Q: What does WC give for PbTeWO6 (P3)?
A: The calculated smallest direct gap is 2.710 eV.